Formula	Symmetry	Case	Method	Result
Pb2LiNaCl6	R3	cell parameters taken from NaLiSn2Cl6	HSE06	computed direct gap E_g,dir 5.080 eV; harmonic average of the effective mass of holes over crystal directions 1.606 m₀
ZnCd2MgO4	Pmm2	-	HSE06+D3(BJ)	computed direct gap E_g,dir 1.999 eV
CO2	P42/mnm	-	TM	computed direct gap E_g,dir 7.096 eV
C11H24Cl6Al2Te2	P-1	-	DD-RSH-CAM	computed direct gap E_g,dir 7.058 eV
SnGe2SiSe8	P-4	biaxially strained by -0.5% in the (100) plane	PBEsol	computed direct gap E_g,dir 1.379 eV
Sn3As4	P-43m	-	LDA	computed direct gap E_g,dir 0.734 eV
phosphorus(III) fluoride	Ama2	biaxially strained by +1.5% in the (100) plane	HSE06+D3	computed direct gap E_g,dir 7.526 eV; harmonic average of the effective mass of holes over crystal directions 5.142 m₀; E(ε) − E(0) -0.389 meV per atom; half-trace of the in-plane stress tensor (compression negative) 0.195 GPa
Lu4AgLi3S8	P-3m1	-	SCAN	computed direct gap E_g,dir 1.850 eV